Calculated properties

With DFT-HSE06, we obtain for the Σ59 (7-13)[11-2] symmetric tilt grain boundary in rock-salt MgO (remark: from thin grains and few k-points, so it can be tenths of an eV off; the two grains' band edges are offset, which narrows the gap) a calculated band gap E$_{g}$ of 4.87 eV, an E$_{HO}$ − E$_{VBM}$(bulk) of 0.05 eV and a lowest empty level relative to the bottom of the bulk conduction band of -1.43 eV.
Calculations on cubic InP (F$\bar{4}$3m) (stretched along [110], otherwise unconstrained) with HSE06 on r²SCAN geometries (remark: on a coarse k-mesh that may miss the band edges) yield an E$_{g}$ at the highest stress reached with r2SCAN of 0.38 eV.
Calculations on monoclinic Ga$_{2}$O$_{3}$ (C2/m) (monoclinic β-gallia structure, b < c < a, β = 104°, isotropic in-plane tensile strain in (001), stress-free along the normal) with DFT-r2SCAN (remark: on a k-mesh that may miss the band edges; past the first instability in r2SCAN) yield a calculated band gap at 6% biaxial strain of 1.88 eV, a calculated band gap at 8% biaxial strain of 1.49 eV, a calculated band gap at 10% biaxial strain of 1.16 eV, a calculated band gap at 11% biaxial strain of 1.11 eV and a calculated band gap at 12% biaxial strain of 1.16 eV.
Calculations on HfO2 (P21/c) (baddeleyite structure, axes a < b < c, β = 100°, in uniaxial strain normal to (001), lateral lattice held) with DFT-r2SCAN (remark: on a k-mesh that may miss the band edges) yield a calculated energy gap E$_{g}$ at tensile strain ε = 0% of 4.55 eV, a calculated energy gap E$_{g}$ at tensile strain ε = 1.2% of 4.56 eV, a calculated energy gap E$_{g}$ at tensile strain ε = 3% of 4.62 eV, a calculated energy gap E$_{g}$ at tensile strain ε = 4.5% of 4.69 eV, a calculated energy gap E$_{g}$ at tensile strain ε = 6% of 4.71 eV and a calculated energy gap E$_{g}$ at tensile strain ε = 6.8% of 4.72 eV.